Computed values

Compound & Symmetry & System & Functional & Remark & Result \\
\hline
TmNiAs & F$\bar{4}$3m & constrained to the TmNiSb lattice & DFT-PBEsol & - & mean distance to the nearest neighbour 2.711 Å; mean distance from the As site to its 4 nearest neighbours 2.711 Å \\
Sn3Ge3N8 & R-3m & +2.25% biaxial strain in the (0001) plane & GLLB-SC & doubtful & hole mass (harmonic mean over directions) 1.262 m_e \\
FeCoGa$_2$ & P4/mmm & uniaxial [110] strain of -3.6%, laterally clamped & DFT-PBEsol & - & density of states within about 0.2 eV of the Fermi level 0.716 states/eV per atom; mean Fermi velocity 2.735 10⁵ m/s; spin polarisation near the Fermi level -48.31 %; largest spin moment on one atom 0.449 μB; uniaxial stress, positive in tension -14.72 GPa \\
InAlPBi & Pmm2 & - & revPBE+D3(BJ) & doubtful & shear modulus (Hill average) 14.58 GPa; Young's modulus (Hill average) 40.18 GPa; Poisson's ratio (Hill average) 0.378; longitudinal speed of sound in a polycrystal 3.615 km/s; transverse speed of sound in a polycrystal 1.602 km/s; elastic Debye temperature 177.5 K \\
layered LiTiO$_2$ & - & under uniaxial strain of +1.6% in the [1$\bar{1}$00] direction & LAK & doubtful: it includes the strain energy of another functional's geometry & energy relative to the unstrained cell -2.962 meV/atom \\
LaLuAl2O6 & P4/mmm & at 1.5 GPa & HSE06@PBE & - & calculated smallest direct gap 5.441 eV \\
HfSnO4 & I41/a & - & PW91 & - & volume 11.7 Å³ per atom \\
Rh$_3$Al$_4$ & Cm & - & DFT-PBE & - & density of states within about 0.2 eV of the Fermi level 0.375 states/eV per atom \\